{"formula": "cubic Ga4Zn3Au3", "sg": "#229", "xc": "r2SCAN+rVV10", "density ρ [g/cc]": 10.06, "energy relative to competing phases [meV atom⁻¹]": 37, "cohesive energy per atom [eV atom⁻¹]": 3.02, "DOS(EF) [per eV per atom]": 0.20}
{"formula": "Ca2Pb", "sg": "Pnma", "xc": "rev-vdW-DF2", "density ρ [g/cc]": 5.04, "energy relative to competing phases [meV atom⁻¹]": -77, "DOS(EF) [per eV per atom]": 0.07}
{"formula": "orthorhombic InLi3Rb2O4", "sg": "#72", "xc": "r2SCAN", "density ρ [g/cc]": 4.15, "cohesive energy per atom [eV atom⁻¹]": 3.74}
{"formula": "tetragonal CuLaSb2", "sg": "#129", "xc": "r2SCAN", "density ρ [g/cc]": 7.36, "cohesive energy per atom [eV atom⁻¹]": 4.05, "DOS(EF) [per eV per atom]": 0.31}
{"formula": "orthorhombic HfNF", "sg": "#57", "xc": "r2SCAN", "density ρ [g/cc]": 9.35, "energy relative to competing phases [meV atom⁻¹]": -54, "cohesive energy per atom [eV atom⁻¹]": 6.86}
{"formula": "LaOs2B2", "sg": "Fddd", "xc": "PBEsol", "density ρ [g/cc]": 11.91, "DOS(EF) [per eV per atom]": 0.34}
{"formula": "SnMo6S8", "sg": "R-3", "xc": "r2SCAN", "density ρ [g/cc]": 5.57, "energy relative to competing phases [meV atom⁻¹]": 29, "cohesive energy per atom [eV atom⁻¹]": 4.80, "DOS(EF) [per eV per atom]": 0.70}
{"formula": "orthorhombic Ir2W", "sg": "#63", "xc": "r2SCAN", "density ρ [g/cc]": 21.50, "energy relative to competing phases [meV atom⁻¹]": 60, "cohesive energy per atom [eV atom⁻¹]": 7.71, "DOS(EF) [per eV per atom]": 0.54}
{"formula": "orthorhombic Li2Si2O5", "sg": "#37", "xc": "r2SCAN+rVV10", "density ρ [g/cc]": 2.48, "energy relative to competing phases [meV atom⁻¹]": 1, "cohesive energy per atom [eV atom⁻¹]": 5.87, "observed": "density = 2.454 g/cm³ (orthorhombic)"}
{"formula": "chalcopyrite CuBSe2", "xc": "r2SCAN+rVV10", "density ρ [g/cc]": 5.77, "energy relative to competing phases [meV atom⁻¹]": 33, "cohesive energy per atom [eV atom⁻¹]": 4.15}
{"formula": "Na2Ti8Os5Rh4", "sg": "I4/mmm", "xc": "r2SCAN+rVV10", "density ρ [g/cc]": 9.94, "energy relative to competing phases [meV atom⁻¹]": 43, "cohesive energy per atom [eV atom⁻¹]": 6.36, "DOS(EF) [per eV per atom]": 0.29}
{"formula": "rhombohedral Sm2CaCF4", "sg": "#166", "xc": "r2SCAN", "density ρ [g/cc]": 5.93, "energy relative to competing phases [meV atom⁻¹]": 3}
{"formula": "BaThRu4B4", "sg": "F222", "xc": "r2SCAN", "density ρ [g/cc]": 8.84, "energy relative to competing phases [meV atom⁻¹]": 98, "cohesive energy per atom [eV atom⁻¹]": 6.22, "DOS(EF) [per eV per atom]": 0.40}
{"formula": "hexagonal Cu2Ba", "sg": "#191", "xc": "PBE", "density ρ [g/cc]": 5.82, "cohesive energy per atom [eV atom⁻¹]": 3.01, "DOS(EF) [per eV per atom]": 0.45}
{"formula": "L12 Ir3Ta", "sg": "#221", "xc": "r2SCAN", "density ρ [g/cc]": 21.24, "energy relative to competing phases [meV atom⁻¹]": -160, "cohesive energy per atom [eV atom⁻¹]": 8.08, "DOS(EF) [per eV per atom]": 0.28, "observed": "density = 20.6 g/cm³ (approximate)"}
{"formula": "tetragonal NbO2Cl", "sg": "#129", "xc": "r2SCAN+D4", "density ρ [g/cc]": 3.39}
{"formula": "hexagonal Y2O2S", "xc": "r2SCAN", "density ρ [g/cc]": 4.89, "energy relative to competing phases [meV atom⁻¹]": -105, "cohesive energy per atom [eV atom⁻¹]": 6.89, "observed": "density = 4.9 g/cm³ (hexagonal)"}
{"formula": "hexagonal Cu8ScBa", "sg": "#191", "xc": "r2SCAN", "density ρ [g/cc]": 6.37, "cohesive energy per atom [eV atom⁻¹]": 3.73, "DOS(EF) [per eV per atom]": 0.389}
{"formula": "orthorhombic BiRa3BO3", "sg": "#31", "xc": "r2SCAN+rVV10", "density ρ [g/cc]": 7.10, "energy relative to competing phases [meV atom⁻¹]": 86, "cohesive energy per atom [eV atom⁻¹]": 5.13}
{"formula": "spinel MoAg2O4", "xc": "r2SCAN", "density ρ [g/cc]": 6.20, "energy relative to competing phases [meV atom⁻¹]": -24, "cohesive energy per atom [eV atom⁻¹]": 4.54, "observed": "density = 6.18 g/cm³"}
{"formula": "matlockite-type PbBrF", "xc": "r2SCAN+rVV10", "density ρ [g/cc]": 7.74, "energy relative to competing phases [meV atom⁻¹]": -44, "cohesive energy per atom [eV atom⁻¹]": 3.71}
{"formula": "monoclinic Hf2N2ICl", "sg": "#11", "xc": "r2SCAN+D4", "density ρ [g/cc]": 7.72, "energy relative to competing phases [meV atom⁻¹]": 13}
{"formula": "orthorhombic SnRbTeCl", "sg": "#31", "xc": "r2SCAN", "density ρ [g/cc]": 4.31, "energy relative to competing phases [meV atom⁻¹]": 39, "cohesive energy per atom [eV atom⁻¹]": 3.10}
{"formula": "monoclinic CdCa4O5", "sg": "#12", "xc": "r2SCAN", "density ρ [g/cc]": 4.31, "energy relative to competing phases [meV atom⁻¹]": 0, "cohesive energy per atom [eV atom⁻¹]": 5.20}
{"formula": "rhombohedral MgCsCl3", "sg": "#166", "xc": "r2SCAN+rVV10", "density ρ [g/cc]": 3.27, "energy relative to competing phases [meV atom⁻¹]": -27, "cohesive energy per atom [eV atom⁻¹]": 3.66, "observed": "MgCsCl3 (hexagonal, CsNiCl3 type, P63/mmc): density = 3.09 g/cm³ (single crystal, X-ray density)"}
{"formula": "monoclinic GaCuBa4Si2", "sg": "#8", "xc": "r2SCAN", "density ρ [g/cc]": 4.72, "energy relative to competing phases [meV atom⁻¹]": 58, "cohesive energy per atom [eV atom⁻¹]": 3.40, "DOS(EF) [per eV per atom]": 0.47}
{"formula": "trigonal Be4CaSrAs4", "sg": "#164", "xc": "r2SCAN+rVV10", "density ρ [g/cc]": 4.22, "energy relative to competing phases [meV atom⁻¹]": 10, "cohesive energy per atom [eV atom⁻¹]": 3.95}
{"formula": "tetragonal ZnCuCsS2", "sg": "#119", "xc": "r2SCAN+rVV10", "density ρ [g/cc]": 4.95, "energy relative to competing phases [meV atom⁻¹]": 13, "cohesive energy per atom [eV atom⁻¹]": 3.49, "observed": "ZnCuCsS2 (phase not stated): density = 4.78 g/cm³ (calculated from X-ray cell)"}
{"formula": "orthorhombic ZnSrO2", "sg": "#62", "xc": "r2SCAN", "density ρ [g/cc]": 5.59, "energy relative to competing phases [meV atom⁻¹]": -13, "cohesive energy per atom [eV atom⁻¹]": 4.56}
{"formula": "Sr2Sm8S9F10", "sg": "I-4m2", "xc": "r2SCAN", "density ρ [g/cc]": 5.85, "energy relative to competing phases [meV atom⁻¹]": 62}
{"formula": "half-Heusler NiZrSi", "xc": "r2SCAN", "density ρ [g/cc]": 6.08, "energy relative to competing phases [meV atom⁻¹]": 60, "cohesive energy per atom [eV atom⁻¹]": 5.88}
{"formula": "tetragonal LiAsF6", "sg": "#84", "xc": "r2SCAN+rVV10", "density ρ [g/cc]": 3.36, "energy relative to competing phases [meV atom⁻¹]": 38, "cohesive energy per atom [eV atom⁻¹]": 3.84}